[r2SCAN] SrCaO2 in P4/mmm, (110) surface: surface formation energy = 0.6 J m⁻²
[r2SCAN] (0 1 -1)-oriented FeGe16Si6O48P surface in P1, triclinic: surface formation energy = 1.2 J m⁻²
[r2SCAN+U] (0001)-oriented MnCaTeO6 surface in P312, trigonal (remark: perhaps lowered by a distortion): surface formation energy = 1.9 J m⁻²
[r2SCAN] (1 1 -1)-oriented TaMgLaSrO6 surface in P21, monoclinic: surface formation energy = 1.4 J m⁻²
[r2SCAN] (0001)-oriented ordered GeTe0.5Se0.5 surface in P63mc, hexagonal: surface formation energy = 0.0 J m⁻²
[r2SCAN+rVV10] (10-10)-oriented HfSb surface in P63/mmc, hexagonal: surface formation energy = 1.3 J m⁻²
[r2SCAN] (0 0 1)-oriented ThB2C2 surface in P4/mbm, tetragonal: surface formation energy = 1.9 J m⁻²
[r2SCAN+U] (0 1 -1)-oriented V3GaFe2O12 surface in P-1, triclinic: surface formation energy = 0.5 J m⁻²
[r2SCAN] Y2(CN2)3 in C2/m, (100) surface: surface formation energy = 0.6 J m⁻²
[r2SCAN] (1 0 2)-oriented Ru2VSc surface in P4/mmm, tetragonal: surface formation energy = 2.4 J m⁻²
[r2SCAN+rVV10] (1 0 2)-oriented germanium difluoride surface in P212121, orthorhombic: surface formation energy = 0.3 J m⁻²
[r2SCAN] (0 0 1)-oriented Zn2IrBa surface in Cmcm, orthorhombic: surface formation energy = 0.7 J m⁻²
[r2SCAN] Sc3Ni6Si2 in Im-3m, (211) surface, no spin: surface formation energy = 2.2 J m⁻²
[r2SCAN] (11-20)-oriented AlTm3O6 surface in R-3, rhombohedral: surface formation energy = 1.6 J m⁻²
[r2SCAN+rVV10] GdCd7Zn8AsTe7Se8 in R3m, (01-18) surface: surface formation energy = 0.5 J m⁻²
[r2SCAN] Sc3MgCu8 in P3m1, (11-20) surface: surface formation energy = 1.7 J m⁻²
[r2SCAN] (14-50)-oriented Ir4Zr3 surface in R-3, rhombohedral: surface formation energy = 1.8 J m⁻²
[r2SCAN+rVV10] MgInPTe in Pmn21, (100) surface: surface formation energy = 0.5 J m⁻²
[r2SCAN] (0 0 1)-oriented ordered BeGeSb0.5As1.5 surface in C2, monoclinic: surface formation energy = 0.9 J m⁻²
[r2SCAN] (10-18)-oriented V3CoN4 surface in P63/mmc, hexagonal: surface formation energy = 2.6 J m⁻²
[r2SCAN+rVV10] (1 0 1)-oriented GaTbCaTe4 surface in Pnma, orthorhombic: surface formation energy = 0.5 J m⁻²
[r2SCAN] Be11RhSe12 in C2, (103) surface (remark: perhaps lowered by a distortion): surface formation energy = 0.4 J m⁻²
[r2SCAN] Ta6WN7 in P-6, (12-30) surface: surface formation energy = 2.6 J m⁻²
[r2SCAN] (0001)-oriented Cu3CsO2 surface in P-3m1, trigonal, alternate slab termination (remark: may be polar): surface formation energy = 0.7 J m⁻²